First-principles data

At the PET-OMat-S (machine-learned potential) level, AlCoIrNb (#216) shows a bulk elastic modulus of 207 GPa.
At the DFT-LDA level, ordered Pb2CdS1.5Se1.5 (#12) (remark: doubtful: it includes the strain energy of another functional's geometry) shows a heat of formation of -0.51 eV/atom.
According to HSE, WHfO4 (#65) (remark: doubtful: it includes the strain energy of another functional's geometry) has a heat of formation of -2.45 eV/atom.
According to GGA-PBEsol, MgHgZn2TeSe3 (Cm) has a heat of formation of -0.60 eV/atom.